We ran r²SCAN on Sr3In3Sn2 (Cmcm) and found that its states at the Fermi level is 0.50 per eV per atom.